We ran RPBE on r2SCAN geometries on one impact of a neutral 15 eV Ar atom on pristine Si0.5Ge0.5(100) in the p(2×2) asymmetric-dimer configuration (incident along the normal, aimed at a point 0.1 Å from the highest Si atom, on a line that passes 0.10 Å from Si 0.9 Å below the top and 1.97 Å from Ge 3.1 Å below the top, slab at 0 K) (remark: not checked against measurements; not converged with the k-mesh; one trajectory, not a mean) and found that its net energy change of the relaxed slab plus any departed species at rest, relative to the pristine slab and the free projectile is 2.16 eV.
When one impact of a neutral 25 eV Xe atom on initially bare Si(100), with buckled dimers (p(2×2)), after adding 10.2 Cl per nm² (incident along the normal, on a line that passes 1.55 Å from Cl 0.7 Å below the top and 1.81 Å from Cl 1.9 Å below the top, slab at 0 K) is calculated with PBEsol on r2SCAN geometries (remark: not checked against measurements; one trajectory, not a mean), the net energy change of the relaxed slab plus any departed species at rest, relative to the pristine slab and the free projectile is 2.85 eV.